DFT results

| formula | case | theory | remark | result |
|---|---|---|---|---|
| zircon-type hafnium silicate | Ti-Y pair (Ti_Hf–Y_Hf), charge -1, atom: Ti with 8 O at 1.98 to 2.37 Å, part of the defect | HSE06 ΔSCF on r2SCAN geometries | such values missed their lab check, which had only other elements | core-level Ti 2p binding-energy shift (relative to Ti on Hf's site at charge 0) -0.31 eV |
| rutile titanium dioxide | substitutional Rh on the Ti site (Rh_Ti), charge -1, atom: Ti with 6 O at 1.89 to 2.01 Å, 2.9 Å from the defect | r2SCAN ΔSCF | such values missed their lab check, which had only other elements | core-level Ti 2p binding-energy shift (relative to the perfect crystal) -0.28 eV; initial-state part of the Ti 2p shift (relative to the perfect crystal) -0.13 eV; final-state (screening) part of the Ti 2p shift (relative to the perfect crystal) -0.15 eV |
| monoclinic hafnium oxide | Lu-Ti pair (Lu_Hf–Ti_Hf), charge -1, atom: Ti with 7 O at 1.83 to 2.41 Å, part of the defect | HSE06 ΔSCF on r2SCAN geometries | such values missed their lab check, which had only other elements | core-level Ti 2p binding-energy shift (relative to Ti on Hf's site at charge 0) -0.30 eV |